Calculated properties

monoclinic zirconia, Se replacing O (SeO), charge +1, spin 1/2, on the O site with 3 Zr at a mean 2.09 Å, about C1 symmetry, nucleus: Zr with 6 O at 2.05 to 2.28 Å and 1 Se at 2.54 Å, 2.54 Å from the atom with the most spin | HSE06 hybrid DFT (remark: this charge is never the stable one; the isotropic part lacks core polarization) | ⁹¹Zr dipolar hyperfine term T (A∥ = a_iso + 2T): -4.86 MHz
ordered Hf₀.₅Zr₀.₅O₂ [Pc], H-La pair (Hᵢ–La(Zr)), polar orthorhombic phase, Hf and Zr in alternate (001) planes, charge -1, spin 1/2, about C1 symmetry, nucleus: Zr with 7 O at 2.08 to 2.21 Å, 3.29 Å from the atom with the most spin | r2SCAN on HSE06 geometries (remark: hardly checked against measurements for such a metal; this charge is never the stable one; the orbital term is left out, and may be large; the isotropic part lacks core polarization; in a test radical the isotropic part was over 25% off the all-electron value) | ⁹¹Zr dipolar hyperfine term T (A∥ = a_iso + 2T): -4.20 MHz